{"formula": "a-SiO2 (4.1 OH/nm²)", "case": "reaction [C4H10O3P]* + Mo(cht)(CO)3 → [C4H10O3P]Mo(cht)(CO)2* + CO (Mo(cht)(CO)3 = tricarbonyl(cycloheptatriene)molybdenum) at a full inhibitor layer of butylphosphonic acid (bound by BuPO3H2 + OH* → PC4H10O3* + H2O; 3.4 per nm²), 1.45 nm² surface unit cell, gas-phase pressure of 10 Pa", "xc": "transition-state theory on HSE06-D3(BJ)//r2SCAN+rVV10", "remark": "not checked against measurements; a spectator ligand has slipped on or left its metal; an unconfirmed saddle; one patch of a glass that a learned potential made; the slab has a lower form; with estimated vibrations", "Arrhenius activation energy at 250 °C, relative to the adsorbed state [eV]": 1.72, "common logarithm of the forward reaction rate coefficient (per second, from the adsorbed state) at 250 °C": -4.0, "log10(k_−1/s⁻¹) for the reverse step at 250 °C": 8.5, "log10 of the reactive sticking coefficient at 250 °C": -17.4}